Computed values

Within LAK ΔSCF on r2SCAN geometries, an In atom (with a share of the trapped electrons; neighbours O at 2.11, 2.13 and 2.41 Å; nearest metal Zn at 2.61 Å; 4.38 Å from the defect) at interstitial H (charge -1; as a hydroxyl; nearest metals Zn at 2.5 Å, Zn at 2.5 Å, Zn at 2.7 Å, Zn at 3.2 Å and Zn at 3.6 Å) in low-density a-InGaZnO4 model with ρ = 5.53 g·cm⁻³ (remark: not checked against measurements; a learned potential made the glass; it may ionize in a larger cell; metals trap two of the electrons, and in HSE06 such forms are almost never as stable as charge +1; includes a lasting rearrangement of the glass; without the cell's charged background, about 0.2 eV higher per unit of positive charge) is found to have a ΔEB(In 3d) with respect to the pristine-film In average of -0.80 eV.
Within LAK ΔSCF on r2SCAN geometries, an In atom (with a share of the trapped electrons; neighbours O at 2.10, 2.20, 2.27 and 2.43 Å; nearest metal Zn at 2.65 Å; 2.84 Å from the defect) at interstitial H (charge -1; as a hydroxyl; nearest metals Zn at 2.3 Å, In at 2.5 Å, In at 2.6 Å, In at 2.8 Å and In at 2.8 Å) in a-InZnO (In:Zn = 1:1) (remark: not checked against measurements; a learned potential made the glass; metals trap two of the electrons, and in HSE06 such forms are almost never as stable as charge +1; includes a lasting rearrangement of the glass; without the cell's charged background, about 0.2 eV higher per unit of positive charge) is found to have a ΔEB(In 3d) with respect to the pristine-film In average of -0.25 eV.
Within PBEsol ΔSCF on r2SCAN geometries, Sb at the In position in bixbyite diindium trioxide (charge +2, on the In site with 6 O at 2.18 Å, atom: In with 6 O at 2.10 to 2.33 Å, 3.4 Å from the defect) (remark: such values missed their lab check, which had only other elements) is found to have an In 3d XPS chemical shift vs. the equivalent site in the defect-free crystal of 0.82 eV and an In 3d core-level binding energy shift relative to the average over In sites in the perfect crystal of 0.83 eV.